Simulation summary

When a V_N–Cl complex near the SiO2/polar GaN interface (d = 1.3 Å into GaN, interface 1: Ga-polar GaN(0001)/SiO2) is calculated with TASK (remark: one site in one model; the same calculation in HSE06 missed its lab check), the +2/+1 trap level above the GaN valence band edge is 1.48 eV and the +1/0 trap level above the GaN valence band edge is 2.43 eV.